formula, system, theory, remark, lower limit of log10 of the uptake-rate ratio Ru(0001)/SiO₂ at 150 °C, lower limit of log10 of the uptake-rate ratio Ru(0001)/SiO₂ at 250 °C, lower limit of log10 of the uptake-rate ratio Ru(0001)/SiO₂ at 350 °C, "upper bound on log10 of the uptake-rate ratio, Ru(0001) to SiO₂, at 150 °C", "upper bound on log10 of the uptake-rate ratio, Ru(0001) to SiO₂, at 250 °C", "upper bound on log10 of the uptake-rate ratio, Ru(0001) to SiO₂, at 350 °C"
bare Ru(0001) as against amorphous SiO₂ with 4.1 × 10¹⁴ OH/cm², "initial uptake of RuO4 after the inhibitor acetylacetone (enol) (100 Pa; a layer with a one-molecule gap in each cell wherever it stays), precursor gas at 10 Pa", transition-state theory on r²SCAN+rVV10 (no better than guessing on published processes), "this method missed its lab check on sticking probabilities; first steps on ideal surfaces, not a film's selectivity; one patch of a glass that a learned potential made; the limits are for a further step that takes 1 s or no time; the slab has a lower form; this approach missed its lab check on selectivity; uptake on Ru(0001) may be too high", 11.3, 10.0, 9.1, 23.4, 22.0, 21.1